Calculated properties

BiInO$_{4}$ [#13], In$_\text{Bi}^{0}$, simulation box of 24 atoms
functional: LAK
net spin moment of the cell: 2 μB
largest spin moment on one atom: 0.692 μB

Mg2C [Fm-3m], Pd substituting for Mg, 6.25% Pd
functional: LDA
remark: doubtful
net spin moment of the cell: 0.235 μB
largest spin moment on one atom: 0.046 μB

ilmenite LiNbO$_{3}$, Co$_\text{Li}$, Co doping level: 25%
functional: r²SCAN
net spin moment of the cell: 2 μB
largest spin moment on one atom: 2.051 μB

rock-salt HNa, V$_\text{Na}^{0}$, simulation box of 54 atoms
functional: LDA
net spin moment of the cell: 0.998 μB
largest spin moment on one atom: 0.027 μB

Cu2ZnSiSe4 [Pmn21], Ge substituting for Cu, 1 in 8
functional: GGA-PBEsol
remark: doubtful
net spin moment of the cell: 0.258 μB
largest spin moment on one atom: 0.049 μB

GeO$_{8}$Zr$_{3}$ [#42], H$_\text{O}$ (4-fold site), site fraction 1/16
functional: GGA-PBEsol
net spin moment of the cell: 1 μB
largest spin moment on one atom: 0.222 μB

famatinite-type Ga$_{3}$InP$_{4}$, P$_\text{Ga}^{0}$ (site 1 of 2), simulation box of 32 atoms
functional: PBEsol+D3
remark: doubtful
net spin moment of the cell: 0.220 μB
largest spin moment on one atom: 0.036 μB

beta-K2SO4-type Ba$_{2}$O$_{4}$Si, Na$_\text{Ba}$ (20-fold site), site fraction 1/8
functional: LDA
net spin moment of the cell: 0.995 μB
largest spin moment on one atom: 0.256 μB